compound & symmetry & case & theory & remark & static dielectric constant κ & experimental value \\
\hline
tetragonal RbNa$_2$TaSe$_4$ & I$\bar{4}$2m & - & r²SCAN & - & 8 & - \\
SrHOI & P63mc & at 3 GPa & r²SCAN & - & 6 & - \\
orthorhombic YBi$_3$O$_4$Se$_2$ & Amm2 & (001) plane strained biaxially by -1% & r²SCAN & - & 71 & - \\
monoclinic Li$_2$PtO$_3$ & C2/m & +0.75% strain applied along the [100] axis & r²SCAN & - & 19 & - \\
rhombohedral BaSiF$_6$ & R$\bar{3}$ & - & GGA-PBEsol & - & 8 & - \\
Pb3SnO6 & R-3 & +2% uniaxial strain along [11-20] & r²SCAN & - & 63 & - \\
NaCuC2 & P4/mmm & -1% uniaxial strain along [100] & r²SCAN & doubtful & 6 & - \\
LN-type ZnTiO$_3$ & - & - & GGA-PBEsol & - & 37 & ZnTiO3 (ilmenite, R-3): static permittivity 21 (ceramic, microwave, about 10 GHz) \\